Computed values

Calculations on a Cl atom (bonded to Mo, and to 3 Ta of the surface; one of 4 alike) of intact adsorbed MoCl5 on pristine Ta(110) (coverage 0.81 per nm²) with RPBE ΔSCF on r²SCAN+rVV10 geometries (remark: not checked against measurements; at best metastable, as a reacted form is lower) yield a core-level Cl 2p3/2 binding-energy shift (relative to Cl bonded to H in gaseous HCl, after adding the adsorbate-free surface's work function) of -2.73 eV.
Calculations on a Cl atom (bonded to Hf of the surface) of reacted HCl (split into Cl (on Hf) and H (on O)) on bare, unpassivated amorphous HfO2 (coverage 0.84 per nm²) with r²SCAN ΔSCF on r²SCAN+rVV10 geometries (remark: not checked against measurements; one small patch, and a learned potential made the glass; other products may be lower) yield a core-level Cl 2p3/2 binding-energy shift (relative to Cl bonded to H in gaseous HCl) of -3.79 eV, an initial-state part of the Cl 2p3/2 shift (relative to Cl bonded to H in gaseous HCl) of -1.26 eV and a final-state (screening) part of the Cl 2p3/2 shift (relative to Cl bonded to H in gaseous HCl) of -2.53 eV.
Calculations on a Cl atom (bonded to Cl) of intact adsorbed Cl2 on pristine In0.5Ga0.5As (110) facet (coverage 0.69 per nm²) with r²SCAN ΔSCF on r²SCAN+rVV10 geometries (remark: not checked against measurements; the alloy is an ordered stand-in; at best metastable, as a reacted form is lower; less sure, as electrons probably drifted into a level that the hole pulls down) yield a core-level Cl 2p3/2 binding-energy shift (relative to Cl bonded to Cl in gaseous Cl2) of -6.61 eV and a final-state (screening) part of the Cl 2p3/2 shift (relative to Cl bonded to Cl in gaseous Cl2) of -4.10 eV.
Calculations on a Cl atom (bonded to Si, and to Si of the surface) of intact adsorbed SiMe3Cl on bare (10-10) face of beta-Si3N4 (coverage 0.76 per nm²) with r²SCAN ΔSCF on r²SCAN+rVV10 geometries (remark: not checked against measurements; at best metastable, as a reacted form is lower) yield a core-level Cl 2p3/2 binding-energy shift (relative to Cl bonded to Si in gaseous SiMe3Cl) of 1.63 eV, an initial-state part of the Cl 2p3/2 shift (relative to Cl bonded to Si in gaseous SiMe3Cl) of 3.12 eV and a final-state (screening) part of the Cl 2p3/2 shift (relative to Cl bonded to Si in gaseous SiMe3Cl) of -1.49 eV.